Relaxed structures from a DFT study of the aqueous cleavage of the Si-O bond of Si(OSi(OH)3)F2-OSi(OH)3 (a cluster model of SiO2) by H3PO4; 3 further explicit waters

They can include metastable forms and fragments. Learned potentials proposed many of the starting structures.

An intermediate (2 F, 15 H, 15 O, 1 P and 3 Si atoms, singlet), relaxed in B3LYP-D4 in a continuum of water:
36
pbc="F F F"
O -0.626 2.062 0.9
Si -1.498 0.947 1.72
O -0.551 0.087 2.747
O -2.604 1.698 2.659
O -2.208 -0.11 0.715
Si -1.915 -1 -0.642
F -3.535 -1.299 -0.916
F -1.63 -2.6 -0.503
O -1.719 -0.223 -2.079
Si -0.655 0.74 -2.838
O -1.377 1.554 -4.061
O -0.216 1.905 -1.758
O 0.606 -0.091 -3.436
O 1.542 -2.772 -0.43
P 1.108 -1.473 0.293
O 2.339 -0.536 0.325
O 0.74 -1.946 1.738
O -0.059 -0.766 -0.363
O 0.906 -2.78 -2.924
O 2.105 1.701 1.444
O 1.459 1.208 4.114
H -0.516 1.988 -0.084
H 0.122 0.547 3.319
H -3.168 2.38 2.264
H -1.459 1.12 -4.923
H 0.192 2.722 -2.084
H 0.722 -1.045 -3.215
H 1.323 -2.819 -1.425
H 1.29 1.972 4.689
H 0.233 -1.234 2.245
H 0.065 -3.245 -3.07
H 1.544 -3.2 -3.525
H 2.24 0.399 0.804
H 1.189 1.981 1.219
H 1.947 0.574 4.663
H 2.065 1.556 2.416

The reactants' complex (2 F, 15 H, 15 O, 1 P and 3 Si atoms, singlet), relaxed in B3LYP-D4 in a continuum of water:
36
pbc="F F F"
O -0.518 2.036 0.797
Si -1.42 0.949 1.611
O -0.553 0.006 2.623
O -2.497 1.744 2.546
O -2.199 -0.06 0.592
Si -2.293 -0.932 -0.746
F -3.857 -1.223 -0.952
F -1.706 -2.403 -0.569
O -1.815 -0.225 -2.097
Si -0.745 0.705 -2.912
O -1.51 1.511 -4.11
O -0.228 1.889 -1.894
O 0.429 -0.206 -3.554
O 2.039 -2.561 -0.519
P 1.453 -1.333 0.259
O 2.735 -0.513 0.645
O 0.882 -1.978 1.59
O 0.432 -0.549 -0.471
O 0.775 -2.829 -2.801
O 2.196 1.788 1.687
O 1.285 1.082 4.245
H -0.377 1.924 -0.177
H 0.066 0.422 3.282
H -2.988 2.488 2.165
H -1.686 1.052 -4.945
H -0.143 2.789 -2.244
H 0.571 -1.129 -3.234
H 1.58 -2.731 -1.4
H 1.013 1.767 4.877
H 0.302 -1.324 2.076
H -0.091 -3.251 -2.67
H 1.217 -3.355 -3.488
H 2.543 0.403 1.065
H 1.312 2.002 1.32
H 1.781 0.432 4.767
H 2.015 1.615 2.637
